At the optPBE-vdW level, Na₂Mg₂AsSb (P4mm, no. 99) shows an E_f of -0.61 eV atom⁻¹.
According to HSE06 hybrid DFT, MgHf₃N₄ (Pm3̄m, no. 221) (remark: doubtful: it includes the strain energy of another functional's geometry) has an E_f of -1.81 eV atom⁻¹.
At the DFT (PBEsol) level, BaAgO₂ (Cmcm, no. 63) shows an E_f of -1.34 eV atom⁻¹.
According to r2SCAN meta-GGA, YMg₃Pt₄Sb₄ (P4̄3m, no. 215) has an E_f of -0.92 eV atom⁻¹.
At the BEEF-vdW level, ScAgS₂ (P3̄m1, no. 164) shows an E_f of -1.28 eV atom⁻¹.
According to r2SCAN+D3(BJ), Mg₂Zn₃O₅ (R3m, no. 160) (remark: doubtful: it includes the strain energy of another functional's geometry) has an E_f of -2.13 eV atom⁻¹.
According to r2SCAN meta-GGA, YVB4 (P6/mmm) has an E_f of -0.71 eV atom⁻¹.
According to r2SCAN+rVV10, Sc4S3 (R-3m) has an E_f of -1.92 eV atom⁻¹.
According to r2SCAN meta-GGA, Pt9CdIn2 (P-3m1) has an E_f of -0.37 eV atom⁻¹.
At the DFT (PBEsol) level, Cs2HSeI (P21/m) shows an E_f of -1.11 eV atom⁻¹.
At the r2SCAN+D3(BJ) level, MgV₂Cl₆ (C2/m, no. 12) (remark: not the ground state) shows an E_f of -1.89 eV atom⁻¹.
According to r2SCAN+D3(BJ)-ATM, MgHg₃ZnTe₅ (R3m, no. 160) has an E_f of -0.41 eV atom⁻¹.
At the mBEEF level, Mg₂Mn₂Ti (I4/mmm, no. 139) (remark: doubtful) shows an E_f of -0.03 eV atom⁻¹.
According to LAK, TaNbFe (Imma, no. 74) (remark: doubtful: it includes the strain energy of another functional's geometry) has an E_f of 0.35 eV atom⁻¹.
According to DFT (PBEsol), Al₃As₂Sb (P31m, no. 157) has an E_f of -0.30 eV atom⁻¹.
According to vdW-DF-cx, Sr₂Zn₃Ge (R3̄m, no. 166) (remark: doubtful: it includes the strain energy of another functional's geometry) has an E_f of -0.31 eV atom⁻¹.